compound & space group & case & theory & calculated band gap [eV] \\
\hline
K6TaNbSe16 & C2 & +2% biaxial strain in the (001) plane, other dimensions held & HSE06@PBE & 1.65 \\
hexagonal RbLiTe2 & P63/mmc, hexagonal & at 1.5 GPa & HSE06 & 0.46 \\